Formula; System; Method; Remark; ΔE_ads (negative for stable adsorption) [eV]
O2(ads) on Rh(111) (1.9 CH3C5H4/nm² preadsorbed); 1.57 nm² surface supercell; rev-vdW-DF2; this method missed its lab check on clean surfaces; -1.90
atomic I adsorbed on Ru(0001) precovered with 1.3 hfac per nm²; 1.59 nm² cell, hfac: hexafluoroacetylacetonate; rev-vdW-DF2; this method missed its lab check on clean surfaces; -3.73